First-principles data

Within r²SCAN + T-matrix and Boltzmann transport, cobalt substituting for gallium in GaAs (charge -1, 3 unpaired electrons, no free-carrier scattering, 1e20 defects/cm³) (remark: this method missed its lab check on dopants that give free carriers; the defect's scattering is probably a little low; leaves out scattering by the defect's spin or reorientation; the change in the bonds probably reaches beyond the atoms calculated) is found to have a mean phonon-defect scattering rate (0.5 THz) of 0.0082 ns⁻¹, a mean phonon-defect scattering rate (1 THz) of 0.15 ns⁻¹, a mean phonon-defect scattering rate (1.5 THz) of 1.0 ns⁻¹, a mean phonon-defect scattering rate (2 THz) of 6.3 ns⁻¹, a mean phonon-defect scattering rate (3 THz) of 9.7 ns⁻¹ and a mean phonon-defect scattering rate (4 THz) of 2.5 ns⁻¹.
He interstitial at the (111) intrinsic stacking fault in AlP (No. 216) (charge 0, relative to its lowest site in the bulk) was studied in HSE06 on r²SCAN geometries (VASP) (remark: not checked against measurements), where its site energy (1.7 Å from the fault's middle towards the anion face, beside 3 Al and 3 P) equals -0.185 eV.